DFT results

compound & space group & system & functional & D(E) averaged from about 0.2 eV below to about 0.2 eV above E$_F$ [states/eV per atom] \\
\hline
Hf$_5$NbFe$_4$ & #123 & (110) slab, 8.8 Å thick film & HSE06 & 0.584 \\